Within DFT-r2SCAN, a (001) slab of Al5GaS12Zn4 in P1, triclinic (remark: may be polar) is found to have a surface energy per unit area of 0.6 J/m².
Within DFT-PBEsol, a (331) slab of HfInIr2 in Fm-3m, cubic is found to have a surface energy per unit area of 1.7 J/m².
Within DFT-HSE06, Ga2InN3 in Cmc21, orthorhombic is found to have a calculated VBM–CBM gap of 2.2 eV.
Within DFT-r2SCAN, Ca2Pt2O7 in Fd-3m is found to have a shear modulus of 73 GPa and a Young's modulus of elasticity of 190 GPa.
CuNiO2 in C2/m, monoclinic was studied in r2SCAN+U+rVV10, where its largest atomic magnetic moment equals 1.65 μ_B, its magnetization equals 0.00 T and its energy advantage of parallel spin alignment over the best alternative arrangement equals -106 meV per magnetic atom.
Within r2SCAN+U, lithium metavanadate in P-1, triclinic is found to have a net magnetization of 0.0 μB/atom.
A (221) slab of AgLaPb2 in P4/mmm, tetragonal was studied in DFT-r2SCAN, where its workfunction equals 3.3 eV.
CaNiO6TaY in Pc, monoclinic was studied in r2SCAN+U, where its largest atomic magnetic moment equals 1.71 μ_B, its magnetization equals 0.00 T and its energy advantage of parallel spin alignment over the best alternative arrangement equals -6 meV per magnetic atom.
Within DFT-r2SCAN, cubic strontium titanate in Pm-3m, cubic is found to have an ε∞ (r2SCAN) of 5.64. When it is measured, the electronic permittivity is 5.2 (perovskite).
Ca6O8Sn in Fm-3m, cubic was studied in r2SCANh, where its cell volume per atom equals 14 Å³/atom.
Within r2SCAN+rVV10, CsCuS3Si in C2/m, monoclinic is found to have a mass density of 3.32 g/cm^3, an energy above the lowest-energy combination of other phases of 47 meV per atom and a cohesive energy Ec of 4.08 eV/atom.
Within DFT-r2SCAN, AcRh in P63/mmc is found to have a calculated VBM–CBM gap of 0.0 eV.
Within DFT-r2SCAN, Ca3InTe4 in Pm-3m, cubic is found to have an E_form of -1.5 eV/atom.
AlFeW12 in Cmmm, orthorhombic (element: Al) was studied in DFT-r2SCAN, where its surface energy γ of the lowest-energy face in its most stable termination equals 1.71 J/m², its work function of the most stable termination of the lowest-energy surface equals 4.54 eV and its exposed Al fraction on the most stable surface (top view) equals 63 %.
Al2As4Ba3 in Pnma, orthorhombic was studied in DFT-HSE06, where its calculated VBM–CBM gap equals 1.8 eV.
silver chromate in Pnma, orthorhombic was studied in DFT-r2SCAN, where its mass density equals 5.75 g/cm^3, its energy above the lowest-energy combination of other phases equals -54 meV per atom and its cohesive energy Ec equals 4.11 eV/atom. Measurements on it find a density of 5.62 g/cm³ (298 K).
O5TeY4 in P-3m1, trigonal was studied in DFT-r2SCAN, where its cell volume per atom equals 16 Å³/atom.
Cd6Cs4S9 in P-1, triclinic was studied in DFT-r2SCAN, where its mass density equals 4.35 g/cm^3, its energy above the lowest-energy combination of other phases equals 30 meV per atom and its cohesive energy Ec equals 2.87 eV/atom.
Within DFT-r2SCAN, Fe3Pd in P4/mmm is found to have a net magnetization of 2.3 μB/atom.
Within DFT-r2SCAN, BaPt3O6 in Cmmm is found to have a net magnetization of 0.0 μB/atom.
Within DFT-r2SCAN, In3KO12Ta3W in Cm, monoclinic is found to have a net magnetization of 0.0 μB/atom.
Within DFT-r2SCAN, the (0001) surface of Cs2Pd3Ir6Te12 in P-31m (slab: large) is found to have a r²SCAN adsorption energy of OH of 0.69 eV, a r²SCAN adsorption energy of OOH of 3.66 eV and a ΔEad(OH) − ΔEad(OOH) from DFT with r²SCAN of -2.97 eV.
Within RPBE, the (0001) surface of Zr33PdAu11C30 in P3 is found to have a hydrogen adsorption energy calculated with the RPBE functional of 0.02 eV, an energy of adsorption of OH (GGA-RPBE) of 1.05 eV and a DFT-RPBE adsorption energy of atomic hydrogen minus that of OH of -1.03 eV.
Al3In2La3O12 in Ia-3d, cubic was studied in DFT-r2SCAN, where its E_form equals -3.1 eV/atom.
Within DFT-r2SCAN, Pt3Ta in Pm-3m, cubic is found to have an E_form of -0.6 eV/atom.
Within r2SCAN+rVV10, CsNi10Sn2Te4 in P4/mmm is found to have a mass density of 7.04 g/cm^3, an energy above the lowest-energy combination of other phases of 8 meV per atom, a cohesive energy Ec of 4.23 eV/atom and a density of states at the Fermi energy of 0.52 per eV per atom.
Within DFT-r2SCAN, CaGe2O5 in Pbcn, orthorhombic is found to have a bulk modulus B of 120 GPa.
Within DFT-r2SCAN, KNbO6Te in P41, tetragonal is found to have a mass density of 4.33 g/cm^3, an energy above the lowest-energy combination of other phases of -61 meV per atom and a cohesive energy Ec of 4.99 eV/atom.
Within DFT-r2SCAN, L12 MnPt3 is found to have a mass density of 17.79 g/cm^3, an energy above the lowest-energy combination of other phases of -40 meV per atom, a cohesive energy Ec of 5.56 eV/atom and a density of states at the Fermi energy of 0.72 per eV per atom.
BaMg3Ga2Ge2O10Cl2 in C2 was studied in DFT-HSE06, where its E_form equals -2.3 eV/atom.
Si2SrTe6Y in R3, rhombohedral was studied in r2SCAN+rVV10, where its E_form equals -0.8 eV/atom.
The (11-24) surface of BiCoTeO6 in P-31c (no spin) was studied in DFT-r2SCAN, where its surface energy per unit area equals 1.1 J/m².